DFT results

SCAN predicts that HfGeO4 in P2/c (remark: doubtful) has a directional harmonic mean hole mass ⟨1/mh*⟩⁻¹ of 2.565 m0.